Computed values

Crystal & Symmetry & experiment & Functional & Formation energy [eV per atom] \\
\hline
W4Mo3Te6S8 & P-6 & - & r2SCAN+rVV10 & -0.6 \\
tin tungstate & Pnna & SnWO4 (phase not stated): formation enthalpy = -1163 kJ/mol, or -2.009 eV/atom (298 K) & r2SCAN+U & -2.0 \\
Mg7Be5Si6O24 & P1 & - & DFT (r2SCAN) & -3.0 \\
LiPd4O5 & P42/mmc & - & DFT (r2SCAN) & -0.8 \\
TiNiGe & Pnma & - & DFT (r2SCAN) & -0.7 \\
Zn3InAsSe3 & Pmm2 & - & hybrid DFT (HSE06) & -0.7 \\
BeAl3As3Se & Pmn21 & - & HSEsol & -0.6 \\
ZnTiMoO6 & P21212 & - & r2SCANh & -2.4 \\